Relaxed structures from a DFT study of the reaction Ni(CH2CHCH2)2* → Ni(CH2CHCH2)(CH2CHCH)* + H* on Ni/Si-terminated NiSi(111) precovered with 5.2 I per nm²

They can include metastable forms and reference structures, such as a clean host or a free molecule. Learned potentials proposed many of the starting structures, and made any amorphous part.

A slab (I6Ni42Si48), relaxed in rev-vdW-DF2 with the first 51 atoms held:
96
Lattice="12.2077 0 0 -3.6401 9.4845 0 0 0 25" pbc="T T F"
Si 10.925 0.632 6
Si 5.643 3.794 6
Si 0.36 6.955 6
Ni 10.224 2.833 6.214
Ni 4.942 5.995 6.214
Ni -0.341 9.156 6.214
Si 5.426 0.475 6.349
Si 0.144 3.637 6.349
Si 7.069 6.798 6.349
Si 1.746 1.488 6.425
Si 8.671 4.65 6.425
Si 3.389 7.811 6.425
Ni 3.874 2.291 6.56
Ni -1.409 5.453 6.56
Ni 5.516 8.614 6.56
Si 8.455 1.331 6.774
Si 3.172 4.492 6.774
Si -2.11 7.654 6.774
Ni 6.365 2.25 7.511
Ni 1.083 5.412 7.511
Ni 8.008 8.573 7.511
Ni -0.119 1.743 7.78
Ni 6.806 4.905 7.78
Ni 1.523 8.066 7.78
Si 9.998 2.662 8.517
Si 4.716 5.824 8.517
Si -0.567 8.985 8.517
Ni 2.372 1.702 8.731
Ni 9.297 4.863 8.731
Ni 4.015 8.025 8.731
Si 6.102 0.357 8.942
Si 4.499 2.505 8.866
Si 0.82 3.518 8.942
Si -0.783 5.667 8.866
Si 7.745 6.68 8.942
Si 6.142 8.828 8.866
Ni 8.229 1.16 9.077
Ni 2.947 4.321 9.077
Ni -2.336 7.483 9.077
Si 0.603 0.2 9.291
Si 7.528 3.361 9.291
Si 2.246 6.522 9.291
Ni 10.721 1.119 10.028
Ni 5.438 4.28 10.028
Ni 0.156 7.441 10.028
Ni 4.236 0.612 10.296
Ni -1.046 3.773 10.296
Ni 5.879 6.934 10.296
Si 2.147 1.531 11.033
Si 9.072 4.692 11.033
Si 3.789 7.854 11.033
Ni 8.347 6.903 11.233
Ni 6.732 0.588 11.255
Ni 1.423 3.735 11.268
Si 8.862 1.392 11.397
Si 5.163 2.395 11.408
Si 3.576 4.552 11.416
Si -0.108 5.55 11.409
Si -1.714 7.687 11.393
Si 6.791 8.714 11.438
Ni 7.301 3.212 11.642
Ni 2.037 6.367 11.591
Ni -3.262 9.482 11.552
Si -0.339 2.212 11.829
Si 6.59 5.404 11.793
Si 1.333 8.557 11.79
Ni -0.799 9.468 12.568
Ni 9.752 3.152 12.658
Ni 4.463 6.324 12.679
Ni 3.277 2.616 12.778
Ni -2.002 5.788 12.786
Ni 4.928 8.926 12.864
Si 6.518 0.282 13.608
Ni 5.685 2.458 13.623
Si 1.273 3.458 13.647
Ni 0.456 5.688 13.585
Si 8.219 6.635 13.6
Ni 7.41 8.842 13.617
Si 0.962 0.13 13.892
Si 9.497 1.174 14.023
Si 7.832 2.925 14.01
Si 4.216 4.329 13.988
Ni 6.459 4.97 13.972
Si 2.567 6.216 14.03
Si -1.134 7.54 13.985
Ni 1.063 8.211 13.985
Ni -0.5 1.936 14.079
Si 4.077 0.987 14.272
Si -1.113 4.21 14.261
Si 5.864 7.272 14.29
I 7.371 3.988 16.322
I 2.035 7.611 16.28
I 10.693 1.343 16.426
I 3.293 1.36 16.638
I -1.173 5.167 16.616
I 5.662 7.307 16.796
